Simulation summary

We ran BLYP on LaYAl2O6 [P4/mmm] and found that its calculated minimum vertical band gap is 3.714 eV.
When In2GaAlN4 [Cm, #8] (uniaxial ε_[100] = +2.25%, ε_⊥ = 0) is calculated with PET-OMAD-S (machine-learned potential), the elastic strain energy is 5.233 meV atom⁻¹ and the uniaxial stress (+ tensile, − compressive) is 5.620 GPa.
When Ga2AlPAs2 [I-4m2, #119] (+1.5% [100] uniaxial strain) is calculated with DFT-PBEsol, the elastic strain energy is 1.678 meV atom⁻¹ and the uniaxial stress (+ tensile, − compressive) is 1.699 GPa.
We ran DFT (LDA) on K2ReF4Cl2 [P4/mmm] (remark: doubtful: it includes the strain energy of another functional's geometry) and found that its formation energy from the elements is -1.74 eV atom⁻¹.
We ran MACE-MPA-0+D3(BJ) (machine-learned potential) on cubic Ag2O [Pn-3m, #224] ((110) in-plane biaxial strain of +0.8%) and found that its elastic strain energy is -0.009 meV atom⁻¹ and its mean in-plane normal stress in the tension-positive convention is -0.010 GPa.
We ran MS2 on TiTaNbC3 [I4mm] (+1.6% biaxial strain in the (001) plane) and found that its N(E) within ~0.2 eV of E_F is 0.328 states/eV per atom.
When Ag2CuSn [Pmm2, #25] is calculated with PET-MAD-S 1.6 (machine-learned potential), the Hill shear modulus is 23.49 GPa and the Hill-averaged Young's modulus is 64.88 GPa.
We ran PBE+U on Rb4Ni3ZnF12 [Im-3m] and found that its lattice parameter a is 8.290 Å.